Within SevenNet-0 (machine-learned potential), the (100) surface of hafnium dioxide (HfO₂) (space group No. 137) (film thickness 7.1 Å) is found to have a γ_surf of 0.97 J/m2. Within GGA-PBE, the (11-20) surface of silver tin diselenide (AgSnSe₂) (space group No. 166) (film thickness 4.1 Å) is found to have a density of states within about 0.2 eV of the Fermi energy of 0.644 states/eV per atom. SnPbGeSiO₈ (space group No. 3) was studied in SevenNet-l3i5 (machine-learned potential), where its ΔH_f equals -1.52 eV atom⁻¹. The (10-10) surface of ZrReSi (space group No. 189) (film thickness 6.0 Å) was studied in r²SCAN (remark: doubtful: it includes the strain energy of another functional's geometry), where its γ_surf equals 2.88 J/m2. Within GGA-PBEsol, HfMn3Fe3Ge6 (space group P2) is found to have a volume of 13.2 Å³ per atom. Within PET-OMat-S (machine-learned potential), the (11-20) surface of InGaAsBi (space group No. 160) (film thickness 4.4 Å) is found to have a γ_surf of 0.30 J/m2. The (110) surface of TiWSi₄ (space group No. 22) (film thickness 4.0 Å) was studied in GGA-PBEsol, where its density of states within about 0.2 eV of the Fermi energy equals 0.519 states/eV per atom. Within GGA-PBEsol, TiPd₂Zn (space group No. 123) is found to have a lattice parameter a of 3.223 Å, a unit-cell parameter c of 5.613 Å, a density of 9.287 g/cm^3, a mean nearest-neighbour (NN) spacing of 2.676 Å and a shortest interatomic distance of 2.675 Å.